First-principles data

LDA run on CdZn₂SSe₂ [No. 119], Bi_Se defect, 1 in 10 finished: net spin magnetic moment per cell = 0.984 Bohr magnetons, largest single-site spin moment (m_max) = 0.401 Bohr magnetons
r2SCAN run on Ru₂Co [No. 164], Fe_Ru defect, 1 in 18 (remark: doubtful) finished: net spin magnetic moment per cell = 23.59 Bohr magnetons
PBEsol run on NaCoNi₂O₆ [No. 12], F_O defect (site 1 of 2), 1 in 30 finished: net spin magnetic moment per cell = 1 Bohr magnetons, largest single-site spin moment (m_max) = 0.373 Bohr magnetons
r2SCAN run on Ca₂B₂SiO₇ [No. 113], Y_Ca defect, 1 in 8 (remark: doubtful: the cell isn't fully relaxed) finished: net spin magnetic moment per cell = 1 Bohr magnetons, largest single-site spin moment (m_max) = 0.264 Bohr magnetons